Calculated properties

Mg4Pd3 (R-3, No. 148), neutral H interstitial (H_i), supercell of 28 atoms / HISS / DOS within ~0.4 eV of EF 0.292 states/eV per atom
Sc3Zr5N8 (R-3m, No. 166), O on the N site (O_N) (next to 3 Sc and 3 Zr), 1 of 16 replaced / DFT-PBEsol / DOS within ~0.4 eV of EF 0.282 states/eV per atom
SrCu2GeSe4 (Ama2, No. 40), Ga on the Ge site (Ga_Ge), 1 of 4 replaced / optB88-vdW (remark: doubtful: it includes the strain energy of another functional's geometry) / substitutional energy -0.68 eV
In4S2Se3Te (Pm) / HSE06+D3 / theoretical lowest direct band-gap energy E_dir 1.101 eV
SrPO3F (P21/c, No. 14), neutral O interstitial (O_i), supercell of 24 atoms / DFT-HSE06 / theoretical largest energy gap near the Fermi level 6.800 eV / theoretical energy gap between occupied and unoccupied states 6.800 eV
ordered Zr1.5Ti2.5AuAg (Imm2, No. 44) / DFT-PBEsol / average volume per atom 18.1 A^3/atom
Mo8P5 (Pm, No. 6) / DFT-r2SCAN / DOS within ~0.4 eV of EF 0.529 states/eV per atom
Ga8Sn (I4/mmm, No. 139) / SevenNet-0 (machine-learned potential) / GH 1.34 GPa / Hill-averaged Young's modulus 3.98 GPa / second-order elastic constant C11 48.81 GPa / second-order elastic constant C12 47.32 GPa / second-order elastic constant C13 43.97 GPa / second-order elastic constant C33 43.80 GPa
BaZn2Sb2 (Pnma) / PET-OMAD-S (machine-learned potential) / ΔHf -0.53 eV per atom
Sr3Hf2O7 (Ccce, No. 68) / vdW-DF-cx (remark: doubtful: it includes the strain energy of another functional's geometry) / ΔHf -3.65 eV per atom
CoPt4Cu5 (P-1, No. 2) / MACE-MPA-0 (machine-learned potential) / ΔHf -0.10 eV per atom
BaPtAl6 (P4/mmm, No. 123) / DFT-r2SCAN / cell length a 4.402 Å / c 8.516 Å